Computed values

Q: What does r2SCAN+rVV10 give for Cr(CO)6 adsorbed on Ir(111), with a quarter layer of O in fcc hollows (2×2) (coverage 0.98 per nm², intact) (remark: at best metastable, as a reacted form is lower in r2SCAN+rVV10)?
A: The closest-contact distance between adsorbate O and surface Ir atoms not bonded to each other is 2.94 Å.